Computed values

CuAgC (R3); r2SCAN; net moment: 0.00 μB per atom
Pb3TiO6 (Cmc2_1); r2SCAN+rVV10; net moment: 0.00 μB per atom
UNb3 (P4/nmm); r2SCAN; net moment: 0.00 μB per atom
AlSi3N5 (Pna21); r2SCAN; net moment: 0.00 μB per atom
GeIrO3 (P-31m); r2SCAN; net moment: 0.00 μB per atom
CaNi5N4 (P-1); r2SCAN; net moment: 0.00 μB per atom
W2RhZn (Pmma); r2SCAN; net moment: 0.00 μB per atom
Cs2NaMoCl6 double perovskite; r2SCAN+U+rVV10; net moment: 0.00 μB per atom